dissociative step H2* → 2 H* on the Ir(211) slab precovered to 2.2 hfac nm⁻², 1.82 nm² cell, hfac: hexafluoroacetylacetonate by harmonic transition-state theory on r2SCAN+rVV10//rev-vdW-DF2 (remark: the same calculation in rev-vdW-DF2 missed its lab check on clean surfaces' barriers; it may split as it lands; the saddle is mainly another motion than the bond's breaking) -> lg(k_fwd/s⁻¹) at 200 °C 12.9, lg(k_fwd/s⁻¹) at 300 °C 12.9, lg(k_fwd/s⁻¹) at 400 °C 13.0
reaction AlH3(N(CH3)3)* → AlH2(N(CH3)3)* + H* on Rh(111) precovered with 1.3 hfac per nm², 1.57 nm² cell, hfac: hexafluoroacetylacetonate by harmonic transition-state theory on r2SCAN+rVV10//rev-vdW-DF2 (remark: the same calculation in rev-vdW-DF2 missed its lab check on clean surfaces' barriers; it may split as it lands; the slab's lower magnetic state isn't used; may be too fast, as any rise to the separated fragments isn't counted) -> lg(k_fwd/s⁻¹) at 200 °C 12.7, lg(k_fwd/s⁻¹) at 300 °C 12.8, lg(k_fwd/s⁻¹) at 400 °C 12.8
reaction Ru(CH2CHCHCH2)(PhEt)* → Ru(CH2CHCHCH)(PhEt)* + H* on Ru(0001) precovered with 1.3 PhEt per nm², 1.59 nm² cell, PhEt: ethylbenzene by harmonic transition-state theory on optB88-vdW//rev-vdW-DF2 (remark: the same calculation in rev-vdW-DF2 missed its lab check on clean surfaces' barriers; an adsorbate's ring lies on the surface, and has nearly left its metal; may be too fast, as any rise to the separated fragments isn't counted) -> lg(k_fwd/s⁻¹) at 200 °C 8.6, lg(k_fwd/s⁻¹) at 300 °C 9.2, lg(k_fwd/s⁻¹) at 400 °C 9.7
reaction MoH2Cp2* → MoH2(Cp)* + (Cp)* on Mo(321) precovered with 6.6 CO per nm², slab area 1.67 × 10⁻¹⁴ cm² per cell by harmonic transition-state theory on optB88-vdW//rev-vdW-DF2 (remark: the same calculation in rev-vdW-DF2 missed its lab check on clean surfaces' barriers; an adsorbate's ring lies on the surface, and has nearly left its metal; the barrier may be too high, as the path starts above the reactants' lowest state; may be too fast, as any rise to the separated fragments isn't counted) -> lg(k_fwd/s⁻¹) at 200 °C 7.1, lg(k_fwd/s⁻¹) at 300 °C 8.1, lg(k_fwd/s⁻¹) at 400 °C 8.8
*CH3 → *CH2 + *H on NiAl(100) (Al-terminated) by harmonic transition-state theory on RPBE//rev-vdW-DF2 -> lg(k_fwd/s⁻¹) at 200 °C -1.5, lg(k_fwd/s⁻¹) at 300 °C 0.8, lg(k_fwd/s⁻¹) at 400 °C 2.5, base-10 logarithm of the per-site reverse rate constant in s⁻¹ at 300 °C and unit coverages 0.3
AlCl2F* dissociation to AlCl2* + F* on the (110) face of Al-terminated D0₂₃ (ZrAl3-type) ZrAl3 by harmonic transition-state theory on optB88-vdW//rev-vdW-DF2 (remark: the same calculation in rev-vdW-DF2 missed its lab check on barriers) -> lg(k_fwd/s⁻¹) at 200 °C 7.8, lg(k_fwd/s⁻¹) at 300 °C 8.8, lg(k_fwd/s⁻¹) at 400 °C 9.5, base-10 logarithm of the per-site reverse rate constant in s⁻¹ at 300 °C and unit coverages 10.7, base-10 logarithm of the reactive sticking coefficient at 300 °C 0.0